Computed values

r²SCAN ΔSCF predicts that a substitutional nitrogen atom neighboring a substitutional antimony atom in diamond cubic silicon (charge 0, atom: Si with 1 N at 1.83 Å and 3 Si at 2.34 to 2.44 Å, 1.8 Å from the defect) (remark: such values missed their lab check; one k-point can split like atoms by about 0.3 eV; the frozen core may make Si's shifts 10 to 20% too large) has a core-level Si 2p binding-energy shift (relative to the perfect crystal) of 0.93 eV, an initial-state part of the Si 2p shift (relative to the perfect crystal) of 0.86 eV and a final-state (screening) part of the Si 2p shift (relative to the perfect crystal) of 0.07 eV.
rev-vdW-DF2 predicts that Hf(OtBu)4 adsorbed on TiN(111), with a full layer of O in the places of the next N, and H on one O in three (coverage 0.62 per nm², intact) (remark: an idealized termination; at best metastable, as a reacted form is lower in r2SCAN+rVV10) has a shortest bond from adsorbate Hf to surface O of 2.36 Å.
BEEF-vdW on rescaled rev-vdW-DF2 geometries gives Ti in place of one Si atom in the top plane of the Ru/Si-terminated CsCl-type RuSi(110) surface (remark: the same calculation in rev-vdW-DF2 missed its lab check on pure metals) a substitution energy (Ti taken from solid Ti, Si returned to solid Si) of -0.41 eV and a segregation energy (from the like site 4.2 Å deep, negative if this site is favored) of 0.50 eV.
PBEsol ΔSCF on r²SCAN+rVV10 geometries gives a Mo atom (in ClMoO2; bonded to 2 O and Cl, and to 2 O of the surface) of the adsorbed product of the step MoO2Cl2 → MoO2Cl* + Cl* on bare, unpassivated (-111) surface of the monoclinic polymorph of ZrO2 (coverage 0.75 per nm²) (remark: its lab check passed, but had no case like this; its calibration, in a metal, may not carry over; the product may have lower forms; less sure, as electrons probably drifted into a level that the hole pulls down; functionals disagree widely; less sure for a transition metal in a compound) a core-level Mo 3d5/2 binding energy (from the vacuum level of the adsorbate-free surface, calibrated to one measured line) of 237.46 eV.